compound  case  functional  remark  result
slab model of the orthorhombic Pca21 HfO2 (101) surface (free-standing, 8 cation layers)  polar axis c, with 1 × (O replaced by 2 Cl) on each face per 36 Å² cell  r2SCAN+rVV10  not checked against measurements; it may have no barrier to the lower form; only metastable  average Bader charge on the cations of cation plane 1, counting from the surface with positive polarization charge 2.57 e; average Bader charge on the cations of cation plane 2, counting from the surface with positive polarization charge 2.63 e; average Bader charge on the cations of cation plane 3, counting from the surface with positive polarization charge 2.66 e; average Bader charge on the cations of cation plane 4, counting from the surface with positive polarization charge 2.66 e; average Bader charge on the cations of cation plane 5, counting from the surface with positive polarization charge 2.66 e; average Bader charge on the cations of cation plane 6, counting from the surface with positive polarization charge 2.67 e
slab model of the orthorhombic Pca21 Hf0.5Zr0.5O2 (010) surface (free-standing, 6 cation layers)  polar axis c, Hf and Zr in alternate planes, 1×2 cell, bare  r2SCAN+rVV10  not checked against measurements; it may have no barrier to the lower form; only metastable  mean QTAIM charge of the cations in cation plane 1 from the surface with the higher vacuum level 2.59 e; mean QTAIM charge of the cations in cation plane 2 from the surface with the higher vacuum level 2.66 e; mean QTAIM charge of the cations in cation plane 3 from the surface with the higher vacuum level 2.67 e; mean QTAIM charge of the cations in cation plane 4 from the surface with the higher vacuum level 2.67 e; mean QTAIM charge of the cations in cation plane 5 from the surface with the higher vacuum level 2.66 e; mean QTAIM charge of the cations in cation plane 6 from the surface with the higher vacuum level 2.58 e
unsupported thin film of zincblende GaN (F-43m) cut parallel to (110), 10 cation layers thick  indexed on a 4.5 × 4.5 × 4.5 Å cell, 2×2 cell, with 3 H2O taken up on each face per 57 Å² cell  r2SCAN+rVV10  not checked against measurements  mean cation q_Bader (cation layer 1 from the surface, two-face average) 1.69 e; mean cation q_Bader (cation layer 2 from the surface, two-face average) 1.64 e; mean cation q_Bader (cation layer 3 from the surface, two-face average) 1.61 e; mean cation q_Bader (cation layer 4 from the surface, two-face average) 1.61 e; mean cation q_Bader (cation layer 5 from the surface, two-face average) 1.61 e